DFT results

bare TiN(100) surface, reaction Ru(EtCp)2 → C14H17Ru* + H* (by C-H scission, on the surface's metal atoms; Ru(EtCp)2 = bis(ethylcyclopentadienyl)ruthenium) at a full inhibitor layer of butylsilane (bound by SiH3(nBu) → SiC4H11* + ½ H2; 5.6 per nm²), 1.78 nm² periodic slab, gas held at 10 Pa by transition-state theory on optB88-vdW//r2SCAN+rVV10 (remark: not checked against measurements; a structure isn't fully relaxed; from a constrained structure, not a true saddle; the inhibitors move aside, over an unknown barrier; with estimated vibrations) -> Arrhenius activation energy of the reaction from the adsorbed state (250 °C) 6.73 eV, log10 of the rate constant of the reaction from the adsorbed state in s⁻¹ (250 °C) -51.3, log10 of the reaction probability per collision (250 °C) -64.6